Computed values

compound, symmetry, theory, absorption of a small sphere in water (400 to 700 nm) [μm²/μm³], absorption of a small sphere in water (700 to 1350 nm) [μm²/μm³]
Mg4IrIn3, P4/mmm, r²SCAN, 11, 2.3
Pd3Cu2Au3, Pmmm, r²SCAN, 20, 5.3